| compound | space group | theory | result |
|---|---|---|---|
| monoclinic Y$_{3}$UZr$_{2}$N$_{6}$ | C2/m | r2SCAN | E$_{f}$ -1.89 eV/atom |
| Sb3AsTe6 | P21/m | r²SCAN+rVV10 | atomic volume 33.6 Å3/atom |